Formula; Case; Theory; Remark; Leaving-group distance d(Y–O_lg) at the attacked Y [Å]; Distance from the molecule-derived attacking H to the attacked Y site [Å]; Internuclear distance r between the attacking and transferred H atoms of the molecule [Å]; Distance between the leaving O and the transferred H [Å]
Y2O3 in the amorphous state; reaction Y-O + H2 → Y-H + H-O of one molecule with one Y-O bond, at one 2.29 Å bond picked for a low transition state, with the attacked Y bonded to 6 O, and the leaving O to 3 Y at angles of 104° and 151° to the bond, in the product; r2SCAN+rVV10; "a learned potential made the glass; other bonds change too; the attacked bond doesn't fully break"; 2.51; 2.36; 1.45; 1.00